First-principles data

* Au2MgO4 (C2/c): HSE06 theoretical smallest valence-to-conduction band separation at the same k-point 2.83 eV
* SnGa3NaP4 (P3m1): HSE06 theoretical smallest valence-to-conduction band separation at the same k-point 1.79 eV
* Cd3Mg5Cu2I18 (P321): HSE06 theoretical smallest valence-to-conduction band separation at the same k-point 3.32 eV
* GaNi2Hf2As (I-42d): r2SCAN theoretical smallest valence-to-conduction band separation at the same k-point 0.68 eV
* La2CaBaO2F6 (Pmma): HSE06 theoretical smallest valence-to-conduction band separation at the same k-point 6.23 eV
* Ta2ZnO6 (R3): r2SCANh theoretical smallest valence-to-conduction band separation at the same k-point 4.82 eV, theoretical band gap including spin-orbit coupling 4.64 eV, density 8.02 g/cc, E_hull (compound itself excluded from the hull) 46 meV/atom; vs experiment: Ta2ZnO6 (Pbcn): band gap 4.36 eV
* SnHgAg2Se2S2 (C2): HSE06 theoretical smallest valence-to-conduction band separation at the same k-point 0.75 eV
* BaN3F (P63/mmc): HSE06 theoretical smallest valence-to-conduction band separation at the same k-point 5.00 eV, theoretical band gap including spin-orbit coupling 4.97 eV, density 3.32 g/cc, E_hull (compound itself excluded from the hull) 109 meV/atom